| Compound | Symmetry | Case | Method | Remark | Result |
|---|---|---|---|---|---|
| RhPt3 | Pm-3m | +2.4% biaxial strain in the (001) plane | vdW-DF-cx | - | computed Eg 0.00 eV |
| Mg3Hg4STe6 | R3m | - | r2SCAN | - | E_form -0.58 eV/atom |
| Ba3Ce4O9 | R3 | - | mBEEF | - | DOS within ~0.4 eV of EF 0.445 states/eV per atom; spin polarisation in the vicinity of the Fermi level 99.10 %; largest local magnetic moment (spin contribution) 0.941 μB |
| Fe2PtNi3 | P4/mmm | -1.6% biaxial strain in the (001) plane | r2SCAN | - | net magnetization 1.30 Bohr magnetons per atom |
| TiPt2Al | P4/mmm | on the lattice of TiCu2Al | v2-sregTM | - | computed Eg 0.00 eV |
| NbNi2Zn3 | P4/mmm | - | r2SCAN | - | DOS within ~0.2 eV of EF 0.490 states/eV per atom |
| NbCu3 | I4/mmm | on the lattice of NbPd3 | r2SCAN | - | DOS within ~0.2 eV of EF 0.876 states/eV per atom; ⟨vF⟩ 2.852 10⁵ m/s |
| SnTiSSe3 | Pm | - | r2SCAN | doubtful: it includes the strain energy of another functional's geometry | E_form -0.84 eV/atom |